DFT results

SnGeBi4Te8, Sb substituting for Bi (site 1 of 2) in a sheet, 25% Sb
functional: TASK
conduction band minimum below the vacuum level: 3.81 eV

Ag2CdGeSe3Te [Cm], (010) surface plane, 4.2 Å thick
functional: DFT (LDA)
conduction band minimum below the vacuum level: 4.16 eV

Ga2Al2NP3 [Cm], (010) surface, 5.5 Å film
functional: DFT-PBEsol
conduction band minimum below the vacuum level: 4.81 eV

HgSe2Tl2 [Pbam], (010) surface plane, 17.1 Å thick
functional: DFT-HSE06
conduction band minimum below the vacuum level: 3.77 eV

Mg2N3Ta, film with its surfaces parallel to the (100) planes, approximately 10 Å in thickness, {11-20}-oriented with respect to the parent hexagonal axes
functional: vdW-DF
conduction band minimum below the vacuum level: 1.72 eV

Cu2O [Cmcm], (100) surface plane, 5.5 Å thick
functional: DFT-r2SCAN
conduction band minimum below the vacuum level: 4.31 eV
expt.: Cu2O (cuprite, Pn-3m): electron affinity = 3.1 eV (300 K, approximate)

Ni2SeS3, sheet
functional: OFR2
conduction band minimum below the vacuum level: 5.03 eV

HgSe [Pmn21], (100) surface plane, 7.9 Å thick
functional: DFT-r2SCAN
remark: doubtful: a label or description may not fit the structure that was computed
conduction band minimum below the vacuum level: 4.56 eV

Cl5NiRb2 [I4mm], (100) surface plane, 14.1 Å thick
functional: DFT-r2SCAN
conduction band minimum below the vacuum level: 6.02 eV

HfZrSn2S8 [I-4m2], (100) surface, 8.3 Å film
functional: DFT (LDA)
conduction band minimum below the vacuum level: 5.56 eV

LaTlSeTe [R3m], (11-20) surface, 6.7 Å film
functional: DFT-PBEsol
conduction band minimum below the vacuum level: 3.29 eV

PdS [P42/mmc], (101) surface plane, 12.1 Å thick
functional: DFT (LDA)
conduction band minimum below the vacuum level: 5.70 eV

KInS [Cmcm], (001) surface, 12.0 Å film
functional: TM
conduction band minimum below the vacuum level: 2.74 eV

PtS6Sn2 [C2/m], nanosheet, number of layers: 1
functional: r2SCAN+D3(BJ)
conduction band minimum below the vacuum level: 4.87 eV

ClCsO3 [R3m], (11-20) surface plane, 9.5 Å thick
functional: DFT (LDA)
conduction band minimum below the vacuum level: 1.34 eV

Al6P5Sb [C2], (100) surface plane, 11.8 Å thick
functional: r2SCAN+D3(BJ)
conduction band minimum below the vacuum level: 4.33 eV

CrI6LiRb2, film with its surfaces parallel to the (10-10) planes, ≈14-Å-thick layer with the outermost I substituted by Br, indices in the ordered crystal's lattice basis
functional: DFT-r2SCAN
conduction band minimum below the vacuum level: 3.98 eV

Cl6Cs2CuMn [I4/mmm], (100) surface plane, 10.8 Å thick
functional: DFT-PBEsol
conduction band minimum below the vacuum level: 5.24 eV

CrPS3Te, nanosheet
functional: DFT (LDA)
conduction band minimum below the vacuum level: 5.49 eV

CrInS3, neutral point defect Cr_{In} in a sheet, cell size N_atoms = 20
functional: r2SCAN+rVV10
remark: doubtful
conduction band minimum below the vacuum level: 5.18 eV

MgO6Sc2Sn, film with its surfaces parallel to the (10-10) planes, ≈9-Å-thick layer with the outermost Sc substituted by Ga, indices in the ordered crystal's lattice basis
functional: DFT-PBEsol
conduction band minimum below the vacuum level: 5.01 eV

MoS2Se2W, nanosheet
functional: DFT (LDA)
remark: doubtful
conduction band minimum below the vacuum level: 4.68 eV

Mo2SSeTe2 [C2/m], nanosheet, number of layers: 1
functional: DFT-r2SCAN
remark: doubtful
conduction band minimum below the vacuum level: 4.49 eV

PdSSe [P3m1], nanosheet, number of layers: 1
functional: DFT (LDA)
remark: doubtful
conduction band minimum below the vacuum level: 4.54 eV

AlAs3In2 [P63mc], (10-10) surface plane, 7.3 Å thick
functional: DFT-HSE06
conduction band minimum below the vacuum level: 3.75 eV

Hg3STe2 [I-4m2], (100) surface plane, 8.9 Å thick
functional: TASK
conduction band minimum below the vacuum level: 4.22 eV

CoIrLaO6 [P312], (11-20) surface plane, 5.0 Å thick
functional: r2SCAN+rVV10
conduction band minimum below the vacuum level: 5.36 eV

FrNaH2 [P4/nmm], (100) surface, 9.0 Å film
functional: MS-PBEl
conduction band minimum below the vacuum level: 0.72 eV

Se3V2 [P21/m], (010) surface plane, 9.8 Å thick
functional: DFT-r2SCAN
conduction band minimum below the vacuum level: 4.94 eV

GeSiO4 [P21/c], (001) surface, 9.4 Å film
functional: AM05
conduction band minimum below the vacuum level: 4.32 eV

MoS3SeW, nanosheet
functional: DFT-HSE06
remark: doubtful
conduction band minimum below the vacuum level: 4.07 eV

LiSe2V [R3m], (11-20) surface plane, 13.4 Å thick
functional: DFT-r2SCAN
conduction band minimum below the vacuum level: 4.33 eV